Simulation summary

## HfO2(-111) (monoclinic, hydroxylated, 2.3 terminal OH nm⁻² + 2.3 bridging OH nm⁻²), surface Hf atom (bonded to 6 O, and to O of the adsorbate; 1.6 Å below the adsorbate-free surface's top heavy atom) beside the adsorbed product of the step O-Hf(NEtMe)3* + H2O → O-Hf(NEtMe)2(OH)* + HNEtMe (earlier: Hf(NEtMe)4 binds at O-H and loses NEtMe as HNEtMe), θ = 0.76 nm⁻²
r2SCAN on r2SCAN+rVV10 geometries results
remark: the product may have lower forms
Bader atomic charge q(Hf) in the electronic ground state: 2.67 e
Bader charge on core-ionised Hf, counting the hole's positive charge: 2.83 e